Formula & System & Method & Remark & log10 of the forward reaction rate per site in s⁻¹ at unit coverages and 200 °C & log10 of the forward reaction rate per site in s⁻¹ at unit coverages and 300 °C & log10 of the forward reaction rate per site in s⁻¹ at unit coverages and 400 °C \\
\hline
NH$_{3}$* + O* → NH$_{2}$* + OH* on Rh(111) (9.9 O/nm² precoverage) & periodic surface cell of 1.01 square nanometres & harmonic transition-state theory on r2SCAN+rVV10//rev-vdW-DF2 & the same calculation in rev-vdW-DF2 missed its lab check on clean surfaces' barriers; the layer rearranges into a higher form than its reference, and a lower one may exist; the search may have missed a lower arrangement of the layer; the slab's lower magnetic state isn't used & -2.9 & -0.1 & 1.8 \\